Calculated properties

| compound | symmetry | case | method | remark | result |
|---|---|---|---|---|---|
| zincblende SiGe | - | complex formed by B replacing Ge and P replacing Si, ordered alloy phase, net charge 0, trigonal (C3v) defect symmetry | PBEsol at r2SCAN's lattice | - | defect bond length d_P-B from a single-k-point calculation in the 64-site supercell 2.064 Å |
| reaction Ti(C6H6)2* → Ti(cyclo[CCHCHCHCHCH])(C6H6)* + H* on Si-terminated TiSi(210) (axes b < c < a) | - | - | harmonic transition-state theory on RPBE//rev-vdW-DF2 | an adsorbate's ring lies on the surface, and has nearly left its metal | log10 of the reverse rate constant in s⁻¹ at 300 °C, per site at unit coverages 8.3 |
| the reaction Ir(cod)(Cp)* → Ir(cyclo[CCHCHCHCH])(cod)* + H* on Ir(211) precovered with 1.6 (Cp) per nm² | - | 1.82 nm² cell, cod: 1,5-cyclooctadiene | harmonic transition-state theory on rev-vdW-DF2 | this method missed its lab check on clean surfaces' barriers; the barrier may be far too high, as the path may not begin at the reactant's lowest pose; any barrier to entering the layer is left out; may be too fast, as any rise to the separated fragments isn't counted | log₁₀ of the reaction probability per gas-surface collision at 300 °C, without blocking by the layer 0.0 |
| β-Si₃N₄(0001) surface terminated with 6.0 NH₂ and 6.0 NH per nm² | - | band of the Si-N stretch of NH2 bonded to Hf and Si (4 modes per cell) at the reacting site after the step N-H* + Hf(OMe)4 → N-Hf(OMe)3* + MeOH, cell covering 1.5 square nanometres | r2SCAN+rVV10 | not checked against measurements; the product may have lower forms | IR band intensity per simulation cell (electric field along the surface normal) 230 km/mol |
| a-InGaZnO₄ surface, OH coverage 6.9 nm⁻² | - | reaction O-H* + O-Mg(C5H5)* → (O)2Mg* + CpH (later ligand exchange; following O-H* + MgCp2 → O-Mg(C5H5)* + CpH; the grafted Mg is bonded to one O and one OH of the surface), cell cross-section 1.16 nm² parallel to the surface | r2SCAN+rVV10 | this method missed its lab check on barriers; may be largely strain; one patch of a glass that a learned potential made; the path ends above the lowest product, and the step's own rise may be far lower | Ea,overall incl. desorption (largest energy increase from any state to a later one) 1.19 eV |
| GeSe₂ with an amorphous structure | - | one CO molecule, diffusion bottleneck in a single cell, its center 2.36 Å from the closest atom of the guest-free glass, closest contact d(O–Se) = 3.06 Å | r2SCAN on r2SCAN+rVV10 geometries | not checked against measurements; a learned potential made the glass; one of the path's saddles is unconfirmed, so the barrier may be too low | ETS − E_gas for permeation (TS: highest point of the easiest path through the glass, gas: free-gas reference state) 0.74 eV; overall diffusion barrier along the optimal minimum-energy path (MEP) through the glass, referenced to the lowest-energy site 0.83 eV |
| oxalic-acid-induced rupture of the Al-N linkage in the Al(OH)₂(H₂O)-NHAl(OH)₂(H₂O) cluster (a model of AlN) in aqueous solution | - | 3 added explicit waters, c(etchant) = 1 mol/L, via initial addition of the new group to the metal | r2SCAN-D4/SMD//B3LYP-D4 | this method missed its lab check; includes the metal's uptake of water; the metal may hold too few waters; forms with a further bridge, which can be much lower, were left out | Gibbs free energy of association of the separated reactants into the reactant complex at 25 °C -50.6 kJ/mol; ΔG_TS1 relative to the sum of the isolated reactants (Al–O bond making, T = 25 °C) -17.3 kJ/mol; Gibbs energy change at 25 °C from the separated reactants to the first intermediate (bond uncleaved, metal bearing a new group other than water) -63.9 kJ/mol; Gibbs free energy change at 25 °C from the separated reactants to the second intermediate, with the bond intact and a new non-water ligand on the metal center -104.1 kJ/mol; relative Gibbs energy of TS3 (Al-N scission, 25 °C, separated reactants = 0) -35.6 kJ/mol; Gibbs energy ΔG of the post-reactive complex relative to the reactants at infinite separation (25 °C) -146.6 kJ/mol |
| Ti3SiC2 | P63/mmc | Ag migration by the vacancy mechanism, on Si's site, paired with a vacancy of Si | DFT (r2SCAN) | this method missed its lab check | extrinsic diffusion activation energy (fixed vacancy concentration) 0.67 eV |
| MoC | P6̄m2, hexagonal | vacancy-assisted Ga migration, Mo sublattice, paired with V_Mo, rich limits at the elemental references or the onset of spontaneous vacancy formation, other compounds not considered | RPBE on r2SCAN geometries | the same calculation in r2SCAN missed its lab check; diffusion in real samples may be far faster | Mo-rich activation energy for diffusion via equilibrium vacancies 7.73 eV; C-rich activation energy for diffusion via equilibrium vacancies 7.36 eV |
| Hf on Si's site near the interface of HfO2 on Si(001) | - | 0.4 Å into the amorphous HfO2 from interface 2, the lower (001) face of Si against HfO2, at a site bonded to 2 O + 2 Si | HISS | one site in one model; includes a wider rearrangement of the stack; the same calculation in HSE06 missed its lab check | effective electron correlation energy, U_eff, of the defect in charge state 0 1.23 eV |
| α-cristobalite SiO₂(101) surface with 4.9 single silanol groups per nm² | - | Sb atom (in C4H11N2Sb; bonded to 2 N, and to O of the surface) of the adsorbed product of the step O-Sb(NMe2)2* + H → O-Sb(NMe2)(NMeCH2)* + H2 (earlier: Sb(NMe2)3 binds at O-H and loses NMe2 as HNMe2), adsorbate coverage of 0.61 per nm² | HSE06 ΔSCF on r2SCAN+rVV10 geometries | its lab check passed, but had no case like this; its calibration, in a metal, may not carry over; the product may have lower forms; less sure, as electrons probably drifted into a level that the hole pulls down | Sb 3d5/2 core ionization energy (relative to the vacuum level of the surface with no adsorbate, calibrated using one experimental peak) 535.77 eV |
| CuCl₂(001) surface | - | top Cu atom (originally bonded to 4 Cl) carrying 1 CNCH3, simulation cell with a 1.67 nm² cross-section parallel to the surface | r2SCAN+rVV10 | a lower magnetic state may exist; a structure isn't fully relaxed; another spin state is close in energy; includes a change of distant moments; its electronic state is in doubt | QTAIM charge of the Cu atom 0.96 e; sum of the Bader charges of the ligands 0.17 e; outward movement of the Cu atom 2.08 Å; shortest Cu–surface bond length 2.21 Å; no. of Cu-surface bonds left 3 |
| bare Ta(110) slab | - | surface Ta atom (bonded to 10 Ta, and to 2 F of the adsorbate; 0.1 Å above the adsorbate-free surface's top heavy atom; one of 3 alike) beside reacted SF6 (split into FS (on Ta) and 5 × F (on Ta)), adsorbate coverage of 0.81 per nm² | r2SCAN ΔSCF on r2SCAN+rVV10 geometries | its lab check passed, but had no case like this; other products may be lower | BE(Ta 4f7/2) relative to the Fermi edge with single-line experimental calibration 22.38 eV; Ta 4f7/2 BE shift from the substrate signal 0.81 eV; Ta 4f7/2 initial-state shift vs. the substrate line 0.92 eV; core-hole screening contribution to the Ta 4f7/2 BE shift relative to the substrate signal -0.11 eV |
| Cu3Pt | Pm-3m | cleavage on the (111) plane, L12 structure, cut between atomic planes 2.13 Å apart, with Cu and Pt outermost on both sides | RPBE on rescaled r2SCAN geometries | not checked against measurements | relaxed work of separation W_sep in the 1×1 surface cell (both surfaces combined) 2.33 J m⁻²; unrelaxed cleavage energy (total for both faces) 2.34 J m⁻²; maximum traction under rigid separation (estimated at the r2SCAN peak-traction opening) 19.3 GPa |
| bare 4H-SiC(11-20) | - | F atom (bonded to Si of the surface) of reacted HF (split into F (on Si) and H (on C)), coverage 0.93 per nm² | r2SCAN on r2SCAN+rVV10 geometries | other products may be lower | ground-state Bader charge of F -0.86 e; q_Bader(F) with the core hole (hole charge included) -0.04 e; change in adsorbate Bader electron population from the ground state to the core-hole state (overestimates electron transfer) 0.18 |
| bare anatase TiO2(101) | - | C atom (bonded to 3 H and Si; one of 2 alike) of intact adsorbed SiMe2(NMe2)2, coverage 0.86 per nm² | r2SCAN+rVV10 | - | C-H bond distance 1.09 Å; C-Si bond distance 1.86 Å; perpendicular height above the outermost heavy atom of the adsorbate-free substrate 2.4 Å |
| bare Co(0001) | - | ordered monolayer of the carboxylic acid C19H38O2 (R-COOH → RCOO* + ½ H2, R = octadecyl), 5.44 molecules per nm², 2 per cell | rev-vdW-DF2 | not checked against measurements | reaction energy per molecule relative to the uncoated surface and gas-phase molecules (negative = favorable) -2.47 eV; SAM formation energy per area vs the unfunctionalized surface and gas-phase precursor (favorable when negative) -13.4 eV/nm²; Φ_bare 5.23 eV |
| reaction SiH2I2* → SiH2I* + I* on Si-terminated IrSi(011) (axes b < a < c) precovered with 2.5 CH2CHCH2 per nm² | - | 1.57 nm² of surface per periodic cell | rev-vdW-DF2 | this method missed its lab check on clean surfaces' barriers; it may split as it lands; the saddle is mainly another motion than the bond's breaking | barrier height from the adsorbed reactant to the transition state 0.74 eV |
| WSi2 | I4/mmm | interstitial W | RPBE | the same calculation in r2SCAN missed its lab check on diffusion in compounds; its lowest form is W on Si's site plus Si interstitial; a lower path may exist | migration barrier in the basal plane 1.54 eV; transition-state energy for basal-plane migration, referenced to the unreconstructed defect 0.01 eV; migration energy along the c axis 2.61 eV; saddle-point energy relative to the unreconstructed defect, along c 1.08 eV |
| amorphous indium zinc oxide with an atomic In:Zn ratio of 1:2 | - | O atom (bonded to 2 In and 2 Zn; 3.84 Å from the defect) at interstitial H (charge +1; as a hydroxyl; nearest metals In at 2.5 Å, In at 2.5 Å, In at 2.6 Å, In at 2.7 Å and In at 3.5 Å) | DFT (r2SCAN) | not checked against measurements; a learned potential made the glass; includes a lasting rearrangement of the glass; without the cell's charged background, about 0.2 eV higher per unit of positive charge; with the core hole its sign may differ | initial-state contribution to the O 1s binding energy shift from the average over O atoms in the defect-free film 0.50 eV; change in the atom's initial-state O 1s binding energy on introducing the defect 0.18 eV |
| α-Ga₂O₃ (R-3c) doped with Nb on 6.25% of the Ga sites (2.6×10²¹ cm⁻³) | - | periodic dopants in charge state q = 0, undoped lattice parameters from r2SCAN, w/o SOC | TASK on r2SCAN geometries | not checked against measurements | dopant-induced VB edge shift (host-core reference) -0.080 eV; unfolded spectral weight of the valence band maximum 94 %; percentage contribution of niobium to the valence band maximum (VBM) 0.3 %; VBM spin splitting (minority − majority) 0.009 eV; doping-induced conduction band edge shift (aligned at the host cores) 0.212 eV; remaining spectral weight at the bottom of the conduction band 93 % |
| single H atom inserted into amorphous Ru₇₂B₂₈ | - | results from individual cells averaged | r2SCAN on a learned potential's geometries | a learned potential made the glass; too high, as those sites weren't relaxed in DFT | median energy of the non-lowest sites above the most stable 0.66 eV |
| amorphous InGaZnO_x (In/Ga/Zn molar ratio 1/2/1) | - | Ga atom (bonded to 4 O; 2.70 Å from the defect) at interstitial H (charge +1; as a hydroxyl; nearest metals Ga at 2.4 Å, Ga at 2.5 Å, In at 2.6 Å, Ga at 2.7 Å and In at 3.0 Å) | LAK on r2SCAN geometries | such values missed their lab check; a learned potential made the glass | ⁷¹Ga quadrupole coupling constant (C_Q) -17.2 MHz |
| phosphosilicate glass (PSG) with P:Si = 1:8 (Si₃₂P₄O₇₄ model) | - | reaction P=O + HCl → P(Cl)-OH of one molecule with one P=O bond, one typical site, bond length 1.45 Å, first shell of attacked P: O at 1.45, 1.57, 1.58, 1.58 Å, first shell of double-bonded O: 1 P | PBE0-D3(BJ) on r2SCAN+rVV10 geometries | the same calculation in r2SCAN+rVV10 missed its lab check on reaction energies; the glass is a bond-switching model | overall reaction energy from the free gas molecule and guest-free glass to the product (negative if downhill) 0.84 eV |